Calculated properties

- Fr2LiAs (space group No. 63): HSE06 calculated band gap 0.9 eV
- Ca2PdZn3 (space group R-3m): r2SCAN states at the Fermi level 0.55 per eV per atom